Calculated properties

gas-phase reaction SiMe3(NC4H8) + HF → SiMe2F(NC4H8) + CH4, NC4H8: pyrrolidino by ωB97M-V//PBE0-D3(BJ) (remark: not checked against measurements; the barrier from the reactants' complex may be much higher) -> activation enthalpy at 298 K (one step, from separated reactants) 121.6 kJ/mol, Gibbs energy of activation at 298 K and 1 bar (one step, from separated reactants) 170 kJ/mol, Gibbs energy of activation at 500 K and 1 bar (one step, from separated reactants) 202 kJ/mol, Gibbs energy of activation at 700 K and 1 bar (one step, from separated reactants) 235 kJ/mol
oxidation of the In–P bond in the InP cluster model In(OH)₂(H₂O)-PH₂ by Cl₂ in aqueous solution, 3 further explicit waters, etchant at 1 mol/L, multistep oxidation by ωB97M-V/C-PCM//B3LYP-D4 (remark: this method missed its lab check; the change with temperature is unreliable; rough, as its top isn't a saddle; the metal has fewer neighbors than in many solids, so may react far more easily than its film; the metal may hold too few waters; ωB97M-V's barriers on metals are below measured ones) -> log10 of the Eyring rate per bond in s⁻¹ (80 °C, 1 mol/L of etchant) 11.5
thulium-doped tetragonal ZrO₂ (space group P42/nmc) with Tm on 12.5% of its cation sites and compensating vacancies on 3.12% of its O sites, stress-free, one quasi-random Zr28Tm4O62 cell by PBEsol (remark: not checked against measurements) -> shortest edge of the pseudocubic cell 5.100 Å, middle edge of the pseudocubic cell 5.107 Å, longest edge of the pseudocubic cell 5.136 Å
wurtzite AlN with zirconium substituted on 6.25% of cation sites and a compensating cation-vacancy concentration of 2.08% of cation sites, (0001) film at -2% biaxial strain, one quasi-random Al44Zr3N48 cell by LDA (remark: not checked against measurements) -> lattice constant a 3.071 Å, lattice constant c 4.993 Å
bixbyite In₂O₃, cobalt dopant on an indium site, charge +1, spin 1/2, on the In site with 6 O at a mean 2.18 Å, about S6 symmetry, nucleus: In with 6 O at 2.17 to 2.21 Å, 5.07 Å from the atom with the most spin, mean of 6 alike by DD-PBE0 on HSE06 geometries -> quadrupole coupling eQVzz/h of ¹¹⁵In 157 MHz, net spin on the atom (in its Voronoi cell) 0.000 electrons
low-density non-crystalline InGaZnO₄ (mass density 5.24 g/cm³), In atom (bonded to 5 O; 3.49 Å from the defect) at an O vacancy holding two H (charge +2; as one H on metal and a hydroxyl; the missing O was bonded to 2 Ga and 1 Zn; nearest metals Ga at 1.9 Å, Ga at 1.9 Å, Zn at 2.6 Å, In at 3.6 Å and Ga at 3.8 Å) by HSE06 on r²SCAN geometries (remark: such values missed their lab check, which had only other elements; a learned potential made the glass) -> quadrupole coupling C_Q of ¹¹⁵In -259 MHz
Si2N2O (Cmc21), vacancy of N next to interstitial H, charge +1, spin 1/2, about C1 symmetry, nucleus: Si with 1 O at 1.60 Å and 2 N at 1.69 to 1.71 Å, with the most spin by HSE06 (remark: this charge is never the stable one) -> net spin on the atom (in its Voronoi cell) 0.255 electrons, net s spin on the atom (in its PAW sphere) 0.037 electrons, net p spin on the atom (in its PAW sphere) 0.081 electrons, net d spin on the atom (in its PAW sphere) 0.017 electrons
isolated HfO₂(111) slab of 5 cation planes built from the cubic P4̄3m phase, with 4 H2O taken up on each face per 44 Å² cell by r²SCAN+rVV10 (remark: not checked against measurements; the film left that phase as it relaxed, and what it became depends on the search; some molecules are loosely bound and turn easily; sensitive to the arrangement of H) -> spacing between cation layers 1 and 2 (counted from the face with the higher vacuum level) 3.089 Å, spacing between cation layers 2 and 3 (counted from the face with the higher vacuum level) 3.105 Å, spacing between cation layers 3 and 4 (counted from the face with the higher vacuum level) 3.112 Å, spacing between cation layers 4 and 5 (counted from the face with the higher vacuum level) 3.114 Å
gas-phase dissociation Sn(tBu)(NMe2) → Sn(tBu) + NMe2 by PBE0-D3(BJ)//ωB97X-D3(BJ) (remark: not checked against measurements) -> bond dissociation energy at 0 K 2.54 eV
diamond cubic Si (Fd-3m), K on Si's site by DD-RSH-CAM (remark: a further charge may be stable) -> lowest stable charge -1 e
protonolysis reaction SnCl₄(g) + HI(g) → SnCl₃I(g) + HCl(g) by ωB97X-D3(BJ) -> Sn-Cl distance (reacting bond in the first reactant) 2.28 Å, Sn-Cl Mayer bond order (reacting bond in the first reactant) 1.04, Hirshfeld charge on the Sn in the first reactant 0.56 e, H-I distance (reacting bond in the second reactant) 1.61 Å, H-I Mayer bond order (reacting bond in the second reactant) 0.99
monoclinic Ga₂O₃, carbon dopant on an oxygen site, on the O site with 4 Ga neighbours at a mean 2.01 Å, net spin 1 μB at charge -1 and 0 μB at charge -2, in a metastable form at charge -1 by DD-r²SCAN (remark: the host also self-traps holes; such values missed their lab check) -> vertical emission energy if radiative (hole capture at charge -2) 2.99 eV, vertical photoionization energy (hole release from charge -1) 5.36 eV